First-principles data

compound & symmetry & theory & formation energy per atom [eV/atom] \\
\hline
PrAgO & P4/nmm & r2SCAN & -2.16 \\